Task: estimate the ωB97M-V/SMD//B3LYP-D4 with no outer waters result for the dication [Ru(C$_{2}$HO$_{4}$)(H$_{2}$O)$_{5}$]²⁺ in water (octahedral, doublet, ligand bound by 1 carboxyl O, protonated at carboxyl O; ligand, in any protonation state: oxalate).
Answer: partial charge on Ru from IAO population analysis 1.44 e, intrinsic atomic orbital charge on the oxalate ligand -0.58 e, ⟨q$_{IAO}$⟩ of the H₂O ligands 0.23 e, q$_{IAO}$(most positive H) 0.456 e and integrated spin density on Ru 0.94

Task: estimate the ωB97M-V/SMD//B3LYP-D4 with no outer waters result for [RuF2(OH)2(H2O)2]⁻(aq) (octahedral coordination, spin doublet).
Answer: partial charge on Ru from IAO population analysis 1.40 e, mean IAO ligand charge ⟨q(F)⟩ -0.73 e, ⟨q$_{IAO}$⟩ of the H₂O ligands 0.17 e, average IAO charge per hydroxide ligand -0.64 e, q$_{IAO}$(most positive H) 0.434 e and integrated spin density on Ru 0.87

Q: What does ωB97M-V/SMD//B3LYP-D4 with no outer waters give for [RuO$_{2}$F$_{3}$(H$_{2}$O)]- (solvent: water) (distorted octahedral, triplet)?
A: The partial charge on Ru from IAO population analysis is 1.92 e, the mean IAO ligand charge ⟨q(F)⟩ is -0.66 e, the average net charge per oxo ligand from IAO population analysis is -0.53 e, the IAO charge on the water ligand is 0.11 e, the q$_{IAO}$(most positive H) is 0.433 e and the integrated spin density on Ru is 1.06.

Q: What does ωB97M-V/SMD//B3LYP-D4 with no outer waters give for [Ru(NH$_{3}$)(H$_{2}$O)$_{5}$]⁴⁺ in aqueous solution (octahedral, triplet)?
A: The partial charge on Ru from IAO population analysis is 1.81 e, the intrinsic atomic orbital charge on the ammonia ligand is 0.48 e, the ⟨q$_{IAO}$⟩ of the H₂O ligands is 0.34 e, the q$_{IAO}$(most positive H) is 0.483 e and the integrated spin density on Ru is 1.73.

Q: What does ωB97M-V/SMD//B3LYP-D4 with no outer waters give for [Ru(NH$_{3}$)$_{3}$(H$_{2}$O)$_{3}$]3+ (solvent: water) (octahedral, doublet)?
A: The partial charge on Ru from IAO population analysis is 1.33 e, the ⟨q$_{IAO}$(NH3)⟩ per ligand is 0.34 e, the ⟨q$_{IAO}$⟩ of the H₂O ligands is 0.21 e, the q$_{IAO}$(most positive H) is 0.452 e and the integrated spin density on Ru is 0.99.

Task: estimate the ωB97M-V/SMD//B3LYP-D4 with no outer waters result for [Ru(CH$_{4}$N$_{2}$O)(H$_{2}$O)$_{5}$]3+ (solvent: water) (octahedral, doublet, ligand bound by 1 carbonyl O; ligand, in any protonation state: urea).
Answer: partial charge on Ru from IAO population analysis 1.43 e, intrinsic atomic orbital charge on the urea ligand 0.35 e, ⟨q$_{IAO}$⟩ of the H₂O ligands 0.24 e, q$_{IAO}$(most positive H) 0.459 e and integrated spin density on Ru 0.91

Task: estimate the ωB97M-V/SMD//B3LYP-D4 with no outer waters result for [RuO(O$_{2}$)(OH)$_{2}$(H$_{2}$O)] dissolved in water (trigonal bipyramidal, triplet, ligand bound by 1 O; ligand, in any protonation state: peroxide) (remark: a ligand is largely a radical, so the oxidation state is only formal).
Answer: partial charge on Ru from IAO population analysis 1.65 e, IAO charge on the O$_{2}$ ligand -0.56 e, IAO charge on the water ligand 0.19 e, IAO charge on the oxo ligand -0.52 e, average IAO charge per hydroxide ligand -0.38 e and q$_{IAO}$(most positive H) 0.448 e

Task: estimate the ωB97M-V/SMD//B3LYP-D4 with no outer waters result for aqueous [RuO2F2(H2O)] (trigonal bipyramidal, triplet).
Answer: partial charge on Ru from IAO population analysis 1.90 e, mean IAO ligand charge ⟨q(F)⟩ -0.59 e, average net charge per oxo ligand from IAO population analysis -0.47 e, IAO charge on the water ligand 0.22 e, q$_{IAO}$(most positive H) 0.458 e and integrated spin density on Ru 0.95